Simulation summary

When W on Zn's site near the interface of amorphous Al2O3 on amorphous InGaZn4O7 (2.7 Å into the amorphous InGaZn4O7 from interface 1) is calculated with HSE06 (remark: one site in one model; shallow levels aren't counted), the stable charge state q for any EF in the a-InGaZn4O7 gap is 4 e.
We ran TASK on interstitial In near the interface of amorphous HfO2 on amorphous InGaZn4O7 (6.0 Å into the amorphous HfO2 from interface 1, bonded to 6 O at charge +3, bonded to 1 Hf + 3 O at charge +1) (remark: one site in one model; shallow levels aren't counted) and found that its stable charge state q for any EF in the a-InGaZn4O7 gap is 3 e.